Simulation summary

[PBE0-D3(BJ)//ωB97X-D3(BJ)] Cl⁺ fragment ion production via e⁻ + NbOCl3 → NbOCl2 + Cl⁺ + 2e⁻ in the gas phase (remark: not checked against measurements): thermochemical threshold Eth(0 K) = 17.44 eV
[r2SCAN+rVV10] bare Ru(0001), reaction Hf(OtBu)4 → C16H35HfO4* + H* (by C-H scission; Hf(OtBu)4 = tetrakis(tert-butoxo)hafnium) at a full inhibitor layer of butanal (bound by butanal → C4H7O* + ½ H2; 3.8 per nm²), 1.57 nm² cell (remark: the inhibitors move aside, over an unknown barrier): net Bader charge of the reacting Ru atom at the TS = 0.15 e, net Bader charge of the reacting C atom at the TS = -0.20 e, net Bader charge of the reacting H atom at the TS = -0.15 e
[r2SCAN-D4//ωB97X-D3(BJ)] gas-phase dissociative electron attachment e⁻ + RhCp(chd) → Rh(chd) + Cp⁻, chd: 1,3-cyclohexadiene (remark: not checked against measurements): thermochemical threshold Eth(0 K) = 2.83 eV
[r2SCAN + Boltzmann transport] bcc W(110) under a thin melt-quenched SiO2 layer deposited with about 4 extra O atoms per nm², surface cell of 114 Å², layer of 44 atoms/nm², ensemble average over 2 samples (remark: this method missed its lab check; a learned potential made the layer): drift-momentum loss fraction 1 − p on electron scattering (specular = 0) = 0.621, direction-averaged (ρ − ρ_bulk)·d per surface of a thick film = 9.03 μΩ cm nm, surface-scattering contribution to the resistivity–thickness product per surface, thick-film limit, current along [001] = 11.70 μΩ cm nm, surface-scattering contribution to the resistivity–thickness product per surface, thick-film limit, current along [1-10] = 6.36 μΩ cm nm